Simulation summary

K2La2SSe3 in P3m1, trigonal / GGA-PBEsol / mean electron effective mass: 0.67 m_e
In2Al2AsSb3 in Pmm2, orthorhombic / r²SCAN (remark: doubtful) / mean electron effective mass: 0.07 m_e
AgAlCl4 in I-4 / MS2 / mean electron effective mass: 0.56 m_e
Cd3Zn2Se3Te2 in Cm, monoclinic / HISS / mean electron effective mass: 0.13 m_e
Li4AgAu3S4 in C2/m, monoclinic / rev-vdW-DF2 / mean electron effective mass: 0.45 m_e
MgCd3SeTe3 in Cm, monoclinic / mBJ / mean electron effective mass: 0.18 m_e
LaCu2BiO2Se2 in P4mm, tetragonal / GGA-PBEsol (remark: doubtful: the gap is so narrow that the bands may be inverted) / mean electron effective mass: 0.17 m_e
LaLu3O4F4 in Imm2, orthorhombic / GGA-PBEsol / mean electron effective mass: 0.91 m_e